Computed values

Ge4Se3S (P-1), H on S's site, an ordered alloy, in the growth that favours it most, with chemical potentials relative to the elements of -0.71 eV for H and -0.6 eV for S | r2SCAN+rVV10 with HSE06 band edges (remark: not checked against measurements) | formation energy with Fermi level at valence band top (charge +1) 1.87 eV | formation energy with Fermi level at valence band top (charge 0) 2.70 eV | formation energy with Fermi level at valence band top (charge -1) 3.35 eV | formation energy with Fermi level in mid gap 2.59 eV
cubic hafnium(IV) carbide (No. 225), migration of the B interstitial, p(B2H6) = p(H2) = 1 bar, assuming a dilute solution and no compound formation | r2SCAN+rVV10 + harmonic transition-state theory on rescaled r2SCAN geometries and vibrations (remark: not checked against measurements) | log10 of the permeability in atoms/(m s) (100 °C) -19.5 | log10 of the permeability in atoms/(m s) (400 °C) 1.5 | log10 of the permeability in atoms/(m s) (800 °C) 11.3
amorphous InGaO_x (In/Ga = 3/1), O atom (bonded to 2 In and 2 Ga; 3.18 Å from the defect) at interstitial H (charge -1; as a hydroxyl; nearest metals Ga at 2.4 Å, In at 2.4 Å, In at 2.5 Å, In at 2.7 Å and In at 3.5 Å) | HSE06 on r2SCAN geometries (remark: such values missed their lab check; a learned potential made the glass; metals trap two of the electrons, and in HSE06 such forms are almost never as stable as charge +1; includes a lasting rearrangement of the glass) | quadrupole coupling C_Q of ¹⁷O 2.74 MHz
Si(110), with one H on each top Si atom, ordered monolayer of the alkene C20H40 (Si-H* + R-CH=CH2 → Si-CH2CH2R*, R = octadecyl) | BEEF-vdW on rev-vdW-DF2 geometries (remark: not checked against measurements; a small difference, which magnifies errors) | reaction energy per added molecule (on going from 3.19 to 4.79 per nm², negative if favourable) -1.9 eV
rutile (titanium(IV) oxide), interstitial H adjacent to a Ga-for-Ti substitution, charge -1, spin 1/2, about C1 symmetry, nucleus: O with 3 Ti at 1.88 to 2.04 Å, 2.04 Å from the atom with the most spin | HSE | isotropic ¹⁷O hyperfine coupling a 5.73 MHz | axial ¹⁷O hyperfine coupling b (A∥ = a + 2b) -2.47 MHz | quadrupole coupling eQVzz/h of ¹⁷O 1.39 MHz | field-gradient asymmetry η 0.78 | net spin on the atom (in its Voronoi cell) 0.015 electrons | net s spin on the atom (in its PAW sphere) -0.001 electrons
solution-phase exchange [Ta(C2O4)2(OH)2(H2O)]⁻ + C2H2O4 ⇄ [Ta(C2O4)3(H2O)2]⁻ + H2O (solvent: water), ligand, in any protonation state: oxalate | r2SCAN-D4/SMD//B3LYP-D4 with no outer waters (remark: not checked against measurements, and ωB97M-V/SMD's mean absolute error on binding constants is 9.3 log units) | log10 of the equilibrium constant at 25 °C 0.3
amorphous In-Ga oxide (In:Ga = 1:2), Ga atom (bonded to 5 O; 3.92 Å from the defect) at an O vacancy holding two H (charge 0; as two H on metals; the missing O was bonded to 2 In and 1 Ga; nearest metals Ga at 1.9 Å, Ga at 2.7 Å, In at 2.9 Å, Ga at 3.2 Å and In at 3.3 Å) | r²SCAN (remark: such values missed their lab check; a learned potential made the glass) | quadrupole coupling C_Q of ⁷¹Ga 15.5 MHz | field-gradient asymmetry η 0.43
wurtzite AlN (P63mc), Ge on Al's site next to a vacancy of Al, charge -1, spin 1/2, about Cs symmetry, nucleus: N with 3 Al at 1.87 Å, with the most spin | PBEsol on HSE06 geometries | isotropic ¹⁴N hyperfine coupling a 18.3 MHz | axial ¹⁴N hyperfine coupling b (A∥ = a + 2b) 26.6 MHz | quadrupole coupling eQVzz/h of ¹⁴N 3.61 MHz | net spin on the atom (in its Voronoi cell) 0.582 electrons